First-principles data

At the r²SCAN level, CuRuO3 (space group #10) shows a magnetic moment of 0.00 μB/atom.
According to r²SCAN, CsSr4YAs4 (space group #10) has a magnetic moment of 0.00 μB/atom.
According to r2SCAN+rVV10, GaSiAsO5 (space group #14) has a magnetic moment of 0.00 μB/atom.
At the r²SCAN level, Na2Ca4Ni3ScO12 (space group #5) shows a magnetic moment of 0.05 μB/atom.
At the r²SCAN level, Fe2Ru3Ga (space group #164) shows a magnetic moment of 0.00 μB/atom.
According to r²SCAN, Ba3CaGeN4 (space group #9) has a magnetic moment of 0.00 μB/atom.
According to r²SCAN, YMn2Fe2Al8 (space group #69) has a magnetic moment of 0.67 μB/atom.
According to r2SCAN+U, Cu4ZnMn2O8Te (space group C2/m) has a magnetic moment of 0.00 μB/atom.
According to r2SCAN+rVV10, NaGaSn7 (space group R3m) has a magnetic moment of 0.00 μB/atom.
According to r²SCAN, Al2IrO6 (space group #136) has a magnetic moment of 0.00 μB/atom.
According to r²SCAN, CaZnSnN2 (space group #11) has a magnetic moment of 0.00 μB/atom.
According to r2SCAN+U, CuCo3O4 (space group #131) has a magnetic moment of 0.00 μB/atom.
According to r²SCAN, YCo3Ti2N4 (space group #11) (remark: the magnetic order is undecided) has a magnetic moment of 0.38 μB/atom.
According to r2SCAN+rVV10, NaIrSi (space group #129) has a magnetic moment of 0.00 μB/atom.
According to r2SCAN+rVV10, ZnGaSi2P4 (space group #1) has a magnetic moment of 0.00 μB/atom.
According to r²SCAN, Sc3Sn (space group #194) has a magnetic moment of 0.59 μB/atom.